Co2VSi in Fm-3m, (111) face by r²SCAN → vacuum work function 4.84 eV
Ti8Si in C2/m by r²SCAN → bulk modulus 110 GPa